We ran hybrid DFT (HSE06) on an Al-on-Ga substitution (next to 4 Co and 4 Fe) in FeCo₃Ga₄ (P4/mmm, #123) (x_Al = 25%) and found that its density of states within about 0.4 eV of the Fermi level is 0.352 states/eV per atom, its spin polarisation near the Fermi level is -38.15 %, its net spin moment of the cell is 5.983 μB and its largest spin moment on one atom is 2.802 μB. When a W-on-Sb substitution (site 2 of 2) in In₄Sb₃Se (I4̄2m, #121) (substituted fraction x = 1/12) is calculated with r2SCAN+rVV10+SOC, the density of states within about 0.4 eV of the Fermi level is 0.279 states/eV per atom. We ran DFT (r2SCAN) on an Al-on-Ga substitution in SrMnGa₂Ge (P2/m, #10) (substituted fraction x = 1/12) (remark: doubtful) and found that its density of states within about 0.4 eV of the Fermi level is 0.368 states/eV per atom, its spin polarisation near the Fermi level is 10.26 %, its net spin moment of the cell is 4.1 μB and its largest spin moment on one atom is 2.461 μB. We ran mTASK on YNiGa (Pnma, #62) and found that its density of states within about 0.4 eV of the Fermi level is 0.573 states/eV per atom.